Calculated properties

According to G0W0@ωB97X-D3(BJ)//ωB97X-D3(BJ), gaseous NCl2Br (name: bromodichloroamine) (remark: not checked against measurements) has a BE of occupied level 9 (levels counted from the highest, degeneracies grouped) of 22.0 eV, a BE of occupied level 10 (levels counted from the highest, degeneracies grouped) of 25.6 eV, a BE of occupied level 11 (levels counted from the highest, degeneracies grouped) of 26.4 eV and a BE of occupied level 12 (levels counted from the highest, degeneracies grouped) of 30.7 eV.